Simulation summary

Crystal, Symmetry, Case, Functional, Remark, Result
neutral Si–O bond hydrolysis in SiF3–OSi(OH)3 (SiO2 cluster model) in water, -, associative reaction in pure water with 6 more waters included explicitly, r²SCAN-D4/SMD//B3LYP-D4, this method missed its lab check; the change with temperature is unreliable, "log10 of the Eyring rate per bond in s⁻¹ (80 °C, in pure water) 8.3; log10 of the Eyring rate per bond in s⁻¹ (160 °C, in pure water) 8.5"
zero-bias junction of FE Hf0.5Zr0.5O2(001) (Pca2_1) with O-terminated RuO2(100) on both sides, -, "8 cation planes thick, ordered alloy, rutile RuO2 strained to fit the film, abrupt single-domain model, polarization counted from cubic fluorite, with 1 O removed for each outermost cation at its top interface, polarized toward the top interface, at the interface that the polarization points toward", r²SCAN+rVV10, not checked against measurements; an electrode reconstructed; the film reconstructed here, distance from the film's outermost cations to the electrode's first plane 0.70 Å; buckling of the electrode's first plane 0.54 Å; Bader charge of the nearer half of the electrode -10.90 e/nm²
pristine rhodium (111) substrate, -, "C atom (in C8H13Pt; bonded to 3 H and Pt; C-Pt 2.02 Å) of the adsorbed product of the step Pt(MeCp)Me3 → Pt(MeCp)Me2* + Me*, 1.01 nm⁻² coverage", r²SCAN+rVV10, the product may have lower forms, shortest bond length C-H 1.09 Å; longest bond length C-H 1.14 Å; height above the adsorbate-free surface's top heavy atom 2.8 Å
Fd-3m diamond doped to a level of 2.8×10²¹/cm³ by replacing 1.56% of its C with As, -, "periodically doped with neutral impurities, r2SCAN cell parameters from before doping, excluding SOC", r2SCAN, not checked against measurements, "band velocity relative to the undoped band's (corrected for the array's band folding, at the Fermi surface) 0.93; spectral weight kept by the unfolded band (at the Fermi surface) 93 %; share of the band on As (at the Fermi surface) 8.6 %; share of the band on the replaced atom before doping (at the Fermi surface) 1.6 %"
argutite (GeO2), -, "Mo substituting for Ge, charge 0, spin 1, about D2h symmetry, nucleus: O with 3 Ge at 1.88 to 1.91 Å, 3.93 Å from the atom with the most spin, mean of 8 alike", PBEsol on HSE06 geometries, -, isotropic ¹⁷O hyperfine coupling a -1.49 MHz; axial ¹⁷O hyperfine coupling b (A∥ = a + 2b) -0.24 MHz; quadrupole coupling eQVzz/h of ¹⁷O 7.77 MHz; net spin on the atom (in its Voronoi cell) 0.002 electrons
NbAl3, I4/mmm, Ti on Nb's site, PBEsol on r²SCAN geometries, not checked against measurements, solution energy (against bulk Ti and bulk Nb) 0.14 eV
ZnO, -, "Zn vacancy complexed with Cu substituting for Zn, total spin moment of 4 μB in the +1 charge state and 3 μB in the 0 charge state", HISS, the spin is unsure; such values missed their lab check, vertical emission energy if radiative (electron capture at charge +1) 1.51 eV; vertical photoionization energy (hole release from charge +1) 1.96 eV
"Te-doped InSb (F-43m, 4.5×10²⁰ cm⁻³, 3.12% of Sb sites substituted)", -, "periodically repeated neutral impurity, at the pure host's r2SCAN+rVV10 lattice constants, SOC not included", TASK on r²SCAN geometries, not checked against measurements, shift of the valence band edge on doping (aligned at the host's cores) -0.066 eV; spectral weight kept by the valence band edge 99 %; share of the valence band edge on Te 1.5 %; shift of the conduction band edge on doping (aligned at the host's cores) -0.070 eV; spectral weight kept by the conduction band edge 99 %; share of the conduction band edge on Te 1.3 %